Computed values

Crystal  Space group  Theory  Mean longitudinal polar phonon [meV]
monoclinic Ag2Y2Te3Se  Cm  r²SCAN+rVV10 and r²SCAN  22